First-principles data

At the PET-OMat-S (machine-learned potential) level, CoAu2In2 (P3m1, No. 156) (remark: without LO-TO splitting) shows a maximum zone-center phonon frequency (no LO-TO splitting) of 174 cm-1.
According to r2SCAN meta-GGA, Pb2SnSTe2 (P3m1, No. 156) (ε_biax = +1.6% in the (0001) plane, all other strains zero) (remark: without LO-TO splitting) has a maximum zone-center phonon frequency (no LO-TO splitting) of 173 cm-1.
At the HSE06 hybrid DFT level, In3GaP3As (Amm2, No. 38) (biaxially strained by +1% in the (001) plane) (remark: without LO-TO splitting) shows a maximum zone-center phonon frequency (no LO-TO splitting) of 336 cm-1.
According to r²SCAN+D3(BJ), Zr2SSeTe2 (P3m1, No. 156) (lattice parameters set to Mo2SSeTe2 values) (remark: without LO-TO splitting) has a maximum zone-center phonon frequency (no LO-TO splitting) of 384 cm-1.
At the GFN1-xTB (tight binding) level, Sn2GeSi (R3m) (remark: without LO-TO splitting) shows a maximum zone-center phonon frequency (no LO-TO splitting) of 351 cm-1.
According to GAM, Ba2Pb2P2O (I4/mmm, No. 139) (remark: without LO-TO splitting) has a maximum zone-center phonon frequency (no LO-TO splitting) of 189 cm-1.
According to r²SCAN+D3(BJ), IF (Cmcm, No. 63) (remark: without LO-TO splitting) has a maximum zone-center phonon frequency (no LO-TO splitting) of 464 cm-1.
At the PET-OMat-S (machine-learned potential) level, Ni2CuAl3 (Cmmm, No. 65) (at 5 GPa) (remark: without LO-TO splitting) shows a maximum zone-center phonon frequency (no LO-TO splitting) of 351 cm-1.